First-principles data

compound & system & functional & core-level Mo 3d5/2 binding energy (from the Fermi level, calibrated to one measured line) [eV] & core-level Mo 3d5/2 binding-energy shift (relative to the substrate's own line) [eV] \\
\hline
adsorbate-free Mo(110) & surface Mo atom (bonded to 10 Mo, and to O of the adsorbate; 0.1 Å above the adsorbate-free surface's top heavy atom; one of 2 alike) beside intact adsorbed iPrOH, surface coverage 0.89 nm⁻² & RPBE ΔSCF on r2SCAN+rVV10 geometries & 227.78 & -0.11 \\